First-principles data

crystal, symmetry, case, functional, remark, result
orthorhombic BrCs₄FH₂, Pmmm, -, DFT (PBEsol), -, calculated band gap 2.61 eV
monoclinic Ag₈Cu, C2/m, -, r2SCAN meta-GGA, -, volume 16.7 Å³ per atom
monoclinic BK₃P₂, C2/c, "neutral vacancy on the P sublattice (VP), 24-atom supercell", DFT (PBEsol), -, calculated widest gap near the Fermi level 1.555 eV; calculated gap between filled and empty levels 0.000 eV
tetragonal AlNbO₄, I4₁md, "(110) surface plane, film thickness 9.1 Å", vdW-DF2, -, electron affinity 5.51 eV
orthorhombic BiLi₉Sb₂, Immm, -, GW (G0W0@r2SCAN), -, calculated smallest direct gap 1.323 eV
tetragonal GeNiZr, P4/nmm, "(001) surface plane, film thickness 12.8 Å", r2SCAN meta-GGA, -, density of states within about 0.2 eV of the Fermi level 0.401 states/eV per atom
rhombohedral O₃Te, R-3c, "Y at the Te position (YTe), 1 out of 8", PET-OMat-S (machine-learned potential), -, substitution energy -1.86 eV
triclinic CuPdTa₁₀, P-1, -, PET-OMat-S (machine-learned potential), -, transverse speed of sound in a polycrystal 1.940 km/s; elastic Debye temperature 250.0 K
tetragonal Hf₅Te₄, I4/m, -, HSE03, -, density of states within about 0.2 eV of the Fermi level 0.520 states/eV per atom
trigonal Cd₂S₂TeZn, P3m1, "(11-20) surface plane, film thickness 8.3 Å", r2SCAN+D3(BJ), -, electron affinity 3.89 eV
tetragonal BaN₂Ti, P4/nmm, "vanadium at the Ti position, 1 out of 8", DFT (PBEsol), "doubtful: the moment doesn't fit the electron count, so bands are partly filled on this k-mesh", net spin moment of the cell 0.778 μB; largest spin moment on one atom 0.361 μB
Ni2H, P-3m1, "neutral Ni vacancy, 27-atom cell, Ni-rich", DFT-LDA, doubtful: it includes the strain energy of another functional's geometry, formation energy 1.38 eV
orthorhombic Ca₈InMg₂, Imm2, "(100) surface plane, film thickness 8.2 Å", DFT (PBEsol), -, work function 3.00 eV
monoclinic HfN₇Zr₆, C2/m, -, r2SCAN meta-GGA, -, lattice constant a 10.74 Å; lattice constant b 3.237 Å; lattice constant c 9.706 Å
rhombohedral Au₂In₂Pd₃Sn, R3m, "(11-20) surface plane, film thickness 4.4 Å", DFT (PBEsol), -, surface energy 0.97 J/m²
orthorhombic Ag₂BaCaF₂SeTe, Imm2, -, DFT (PBEsol), -, formation energy -1.96 eV per atom
monoclinic Al₃BaCu₆Eu₂, C2/m, -, PET-OMat-S (machine-learned potential), -, bulk modulus 54 GPa
β-BaF₆Zr, -, -, DFT-LDA, doubtful: it includes the strain energy of another functional's geometry, formation energy -4.08 eV per atom
tetragonal IrSiSr, P4/nmm, "(100) surface plane, film thickness 10.2 Å", r2SCAN meta-GGA, -, calculated band gap 0.00 eV
monoclinic Au₂Cu₂Pd, C2/m, -, DFT-LDA, doubtful: it includes the strain energy of another functional's geometry, energy of mixing from PdCu4 and PdAu4 in the I4/m structure -11.67 meV/atom
rhombohedral Mg₂S₇Zn₅, R3m, "neutral vacancy on the Zn sublattice (VZn) (site 1 of 5), 42-atom supercell", r2SCAN meta-GGA, -, calculated widest gap near the Fermi level 2.492 eV; calculated gap between filled and empty levels 0.000 eV
Cr4AgZnSe8, I-4m2, "Br substituting for Se (next to 1 Ag and 3 Cr), 1 in 16", HISS, -, net spin moment of the cell 23.09 μB; largest spin moment on one atom 3.195 μB
tetragonal MoTa₃W₂, P4/mmm, -, DFT (PBEsol), -, elastic constant C33 386.2 GPa; elastic constant C44 68.77 GPa; Poisson's ratio (Hill average) 0.359; longitudinal speed of sound in a polycrystal 4.653 km/s; transverse speed of sound in a polycrystal 2.184 km/s; elastic Debye temperature 287.8 K
orthorhombic Co₄FeMnNi₈Pd₂, Fmmm, -, r2SCAN meta-GGA, doubtful: it includes the strain energy of another functional's geometry, energy of mixing from FeCo2PdNi4 and MnCo2PdNi4 in the Pmmm structure 0.190 meV/atom
Ga₆SSe₅, -, freestanding sheet, EV93, doubtful, ionization potential 5.57 eV
monoclinic C₃N₂Ti₆, C2/m, "(110) surface plane, film thickness 4.3 Å", HSE06 hybrid DFT, -, calculated band gap 0.00 eV
fergusonite YNbO4, C2/c, "Ca substituting for Nb, 1 in 8", r2SCAN meta-GGA, -, net spin moment of the cell 3 μB; largest spin moment on one atom 0.741 μB
cubic spinel CuO₄Rh₂, -, "neutral vacancy on the Rh sublattice (VRh), 28-atom supercell, referenced to the pure elements", WC, doubtful: it includes the strain energy of another functional's geometry, formation energy 1.45 eV
monoclinic C₅V₂Zr₃, C2/m, "neutral Zr-on-vanadium antisite (Zr_V), 30-atom supercell", r2SCAN+D3(BJ)-ATM, -, density of states within about 0.4 eV of the Fermi level 0.351 states/eV per atom
triclinic Bi₂O₁₁Ti₄, P-1, "Se at the O position (SeO) (site 5 of 6), 1 out of 22", DFT-LDA, doubtful: it includes the strain energy of another functional's geometry, substitution energy 6.21 eV
hexagonal AgCo₃Cu₃, P6₃mc, -, MACE-MPA-0 (machine-learned potential), -, bulk modulus 138 GPa
BaSrAg6In, P3m1, -, DFT (PBEsol), -, calculated band gap 0.00 eV